r²SCAN+rVV10//rev-vdW-DF2 gives the reaction Ni(Me-amd)2* → Ni(Me-amd)* + Me-amd* on Ni/Si-terminated NiSi(111) (Me-amd: N,N'-dimethylacetamidinate) (remark: the same calculation in rev-vdW-DF2 missed its lab check) a forward barrier E_a,fwd, referenced to the adsorbed reactant of 0.25 eV and an energy of the activated complex relative to the reactant in the gas phase of -5.09 eV.
rev-vdW-DF2 predicts that the transfer of one O atom from adsorbed CH₃NC(CH₃)(O)NCH₃ to the Ru(101̄5) surface to leave adsorbed Me-amd (Me-amd: N,N'-dimethylacetamidinate) (remark: this method missed its lab check) has a forward barrier E_a,fwd, referenced to the adsorbed reactant of 0.50 eV.
r²SCAN+rVV10//rev-vdW-DF2 gives the formation of Ta(CH₃O)₂* and an adsorbed nitrogen atom from Ta(CH₃O)₂N* on nitrogen-terminated ε-TaN(101̄1) (remark: the same calculation in rev-vdW-DF2 missed its lab check) a forward barrier E_a,fwd, referenced to the adsorbed reactant of 1.63 eV.
rev-vdW-DF2 predicts that the reaction SiCl2CH3* → SiClCH3* + Cl* on Mo(110) (remark: this method missed its lab check; further bonds break past the saddle; the top lies below the separated reactants or products) has a forward barrier E_a,fwd, referenced to the adsorbed reactant of -0.01 eV.
RPBE//rev-vdW-DF2 gives dissociation of adsorbed SiHF₂ into SiHF* and F* on Si-terminated CoSi₂(111) a forward barrier E_a,fwd, referenced to the adsorbed reactant of 0.51 eV.
optB88-vdW//rev-vdW-DF2 predicts that the reaction Al(N(CH3)2)(iPr-amd)* → Al(iPr-amd)* + N(CH3)2* on Al-terminated θ-CuAl2(001) (iPr-amd: N,N'-diisopropylacetamidinate) (remark: the same calculation in rev-vdW-DF2 missed its lab check) has a forward barrier E_a,fwd, referenced to the adsorbed reactant of 1.05 eV.
rev-vdW-DF2 gives IrI₃* dissociation to IrI₂* + I* at the (111) surface of iridium (remark: this method missed its lab check) a forward barrier E_a,fwd, referenced to the adsorbed reactant of 0.22 eV.
rev-vdW-DF2 predicts that the reaction NH3* → NH2* + H* on Rh(111) precovered with 7.0 Cl per nm² (1.01 nm² cell) (remark: this method missed its lab check on clean surfaces' barriers) has a forward barrier E_a,fwd, referenced to the adsorbed reactant of 1.90 eV, an E_a,rev (from separately adsorbed products) of 0.89 eV, an energy of the activated complex relative to the reactant in the gas phase of 0.75 eV and a TS energy shift, covered minus clean surface, gas-referenced of 0.52 eV.
rev-vdW-DF2 predicts that the dissociation of adsorbed PF into F and P adatoms on Si-terminated PtSi(011) (lattice constants b < a < c) (remark: this method missed its lab check) has a forward barrier E_a,fwd, referenced to the adsorbed reactant of 0.33 eV.
r²SCAN+rVV10//rev-vdW-DF2 predicts that decomposition of adsorbed CHOH to adsorbed CH and adsorbed OH on the Ni(111) surface (remark: the same calculation in rev-vdW-DF2 missed its lab check) has a forward barrier E_a,fwd, referenced to the adsorbed reactant of 0.65 eV.
RPBE//rev-vdW-DF2 predicts that the formation of SiClI₂* and an adsorbed chlorine atom from SiCl₂I₂* on silicon-terminated C49-type TiSi₂(021) (Miller indices for a < c < b) (remark: a lower path, on which other bonds change too, may exist; the reactant is unbound in this method, so this means little) has a forward barrier E_a,fwd, referenced to the adsorbed reactant of 0.66 eV.
r²SCAN+rVV10//rev-vdW-DF2 predicts that the dissociation of adsorbed HCl into Cl and H adatoms on Si-terminated IrSi(011) (lattice constants b < a < c) (remark: the same calculation in rev-vdW-DF2 missed its lab check) has a forward barrier E_a,fwd, referenced to the adsorbed reactant of 0.08 eV and an energy of the activated complex relative to the reactant in the gas phase of -0.31 eV.